Calculated properties

compound & space group & functional & remark & mixing energy relative to HfZr3O8 and HfSn3O8 in the C2/m structure [meV atom⁻¹] \\
\hline
HfZrSn2O8 & P-1 & optB88-vdW & doubtful: it includes the strain energy of another functional's geometry & 20.36 \\